Computed values

[r2SCAN] orthorhombic CuAuS (No. 63): theoretical density = 7.86 g/cc, cohesive energy per atom = 3.58 eV atom⁻¹
[r2SCAN] orthorhombic BaRhSb2 (No. 63): surface energy γ of the lowest-energy face in its most stable termination = 0.52 J/m², Φ (lowest-energy face, lowest-energy termination) = 4.54 eV
[HSE06] orthorhombic Zn2GaO2N (No. 36): calculated minimum direct band gap = 2.67 eV
[r2SCAN+rVV10 with independent particles and HSE06's gap, at long wavelengths] monoclinic KGd(CO3)2 (No. 15), gap: HSE06, wavelength: 589, thickness: 500: index of refraction n(λ → ∞) at the independent-particle level = 1.65, independent-particle birefringence Δn in the long-wavelength limit = 0.123
[r2SCAN+rVV10] RhCd12As23 (P1): shear modulus μ = 20 GPa, E = 52 GPa
[r2SCAN] orthorhombic WFe2B4 (No. 71): cell volume per atom = 8.4 Å^3/atom
[r2SCAN+rVV10] orthorhombic Ga2AlN3(310) surface (No. 36): surface formation energy = 2.26 J/m²
[r2SCAN+U] LiMo2O4 (Imma): theoretical density = 5.24 g/cc, decomposition energy (negative if stable) = 33 meV/atom
[r2SCAN] orthorhombic Ba3AlO5 (No. 62): calculated band-gap energy = 0.55 eV
[r2SCAN+rVV10] cubic Pt2CdSb (No. 225): ΔEf = -0.21 eV atom⁻¹
[r2SCAN, against HSE06's band edges] hexagonal Ga2S3 (P61), Ca on Ga's site: position of the defect's donor level below E_CBM = 1.96 eV
[r2SCAN, over all directions] rhombohedral CaSn4Te5 (No. 166): CBM effective mass = 0.35 m0